First-principles data

Q: What does PET-OMat-S (machine-learned potential) give for Sn₄AsSbBr₂ [P2/m, #10]?
A: The compression modulus is 35 GPa.

Task: estimate the LC-ωPBE result for SnLi₂SSe₂ [Imm2, #44].
Answer: compression modulus 35 GPa